Simulation summary

Q: What does hybrid DFT (HSE06) give for RbPuSbO₆ [Imma]?
A: The calculated bandgap is 2.37 eV.

Task: estimate the DFT (r2SCAN) result for Sc₂TaRh₅B₂ [P4/mbm].
Answer: calculated bandgap 0.00 eV

Q: What does hybrid DFT (HSE06) give for NiGa₂Se₄ [P1]?
A: The calculated bandgap is 1.89 eV.

Q: What does hybrid DFT (HSE06) give for SrCdMn₂Cl₈ [P2/m]?
A: The calculated bandgap is 4.45 eV.

Task: estimate the hybrid DFT (HSE06) result for Ca7CuPt2O12 [C2].
Answer: calculated bandgap 3.18 eV

Task: estimate the hybrid DFT (HSE06) result for Cu₅NiS₄ [Pmmn].
Answer: calculated bandgap 0.00 eV

Task: estimate the DFT (r2SCAN) result for CaAg₄ZnGa₂ [R-3m].
Answer: calculated bandgap 0.00 eV

Q: What does hybrid DFT (HSE06) give for Ca₂Sc₂CBi₂ [I4/mmm]?
A: The calculated bandgap is 0.00 eV.

Q: What does hybrid DFT (HSE06) give for Tl₃MnSn₂Se₆ [C2/m]?
A: The calculated bandgap is 0.00 eV.

Q: What does hybrid DFT (HSE06) give for Na₄ZnP₂ [R-3m]?
A: The calculated bandgap is 1.61 eV.

Task: estimate the hybrid DFT (HSE06) result for FeGeF₆ [P-1].
Answer: calculated bandgap 3.57 eV

Task: estimate the r2SCAN+U result for CaLa₂MoO₆ [P2₁/c].
Answer: calculated bandgap 1.68 eV